Calculated properties

HgSn(BO3)2 [#148] was studied in r2SCANh, where its calculated least direct gap equals 3.61 eV, its calculated band gap with spin-orbit coupling equals 3.27 eV, its density equals 6.63 g/cm³ and its energy above competing phases equals 8 meV/atom.
The (10-10) surface of hexagonal antiperovskite Ba3SbN [P63/mmc] was studied in r2SCAN+rVV10, where its ionization potential equals 3.3 eV.
Within Boltzmann equation in r2SCAN, CuHg2AlSe4 [#82] is found to have a share of the lattice thermal conductivity that is tunnelling between modes at 300 K by the Boltzmann equation in r2SCAN of 10.93 %, a ratio of the best direction's lattice thermal conductivity to the worst's at 300 K by the Boltzmann equation in r2SCAN of 1.01, a lattice thermal conductivity in its worst direction at 300 K by the Boltzmann equation in r2SCAN of 0.80 W/(m K), a mean width of the phonons, as a share of their frequency, at 300 K by the Boltzmann equation in r2SCAN of 5.02 % and a mean lattice thermal conductivity at 300 K by the Boltzmann equation in r2SCAN of 0.81 W/(m K).
Nb3Te2 [#139] was studied in vdW-DF-cx, where its calculated band gap equals 0.0 eV.
1T-TiS2 was studied in r2SCAN, intrinsic part, bands filled at 300 K, where its spin Hall conductivity in r2SCAN with the spin along its own flow equals 2 ħ/e S/cm and its spin Hall conductivity in r2SCAN equals 2 ħ/e S/cm.
Within HSE06 hybrid DFT, calcite-type FeBO3 [R-3c] (remark: without LO-TO splitting) is found to have a top optical phonon of 1248 cm⁻¹.
Within HSE06 hybrid DFT, Li5InS4 [#59] is found to have a calculated band gap of 4.0 eV.
Within G₀W₀@r2SCAN, Rb2Ag3In [#51] is found to have a lifetime of electrons at 2 eV by G0W0 of 6.1 fs, an inelastic mean free path of electrons at 2 eV by G0W0 of 2.8 nm, an inelastic mean free path of electrons at 5 eV by G0W0 of 0.7 nm, a lifetime of holes at 2 eV by G0W0 of 4.4 fs and an inelastic mean free path of holes at 2 eV by G0W0 of 1.3 nm.